Computed values

baddeleyite (O$_2$Zr), Rh$_{\mathrm{Zr}}$ defect, charge +2, spin 3/2, about C1 symmetry, nucleus: Zr with 7 O at 2.03 to 2.29 Å, 3.8 Å from the atom with the most spin by HSE06 hybrid DFT (remark: hardly checked against measurements for such a metal; a lower, rearranged state exists; the isotropic part is numerically unsure by about 3 MHz; the isotropic part lacks core polarization) => a$_{iso}$(⁹¹Zr) 3.29 MHz
ordered Hf$_{0.5}$Zr$_{0.5}$O$_2$ (space group Pc), Al$_{\mathrm{Zr}}$–W$_{\mathrm{Hf}}$ center, polar orthorhombic phase, Hf and Zr in alternate (001) planes, charge -3, spin 1, about C1 symmetry, nucleus: Zr with 7 O at 2.04 to 2.29 Å, 3.44 Å from the atom with the most spin by PBEsol on HSE06 geometries (remark: hardly checked against measurements for such a metal; the isotropic part is numerically unsure by about 3 MHz; the isotropic part lacks core polarization) => a$_{iso}$(⁹¹Zr) -7.46 MHz